Computed values

## SnS with 50% SnSe, doped with 10^18.6 cm⁻³ Tl, grown at 300 °C with anion share 1
VASP (PBEsol with hybrid band edges) results
remark: an upper limit
log10 of the compensating charge per cm³: 12

## WS₂ doped to 10^20 cm⁻³ with tantalum and grown at 900 °C with the anion chemical potential a fraction 0.6 of the way from the anion-poor to the anion-rich limit
Our DFT code (r2SCAN) results
remark: an upper limit
log10 of the compensating charge per cm³: 12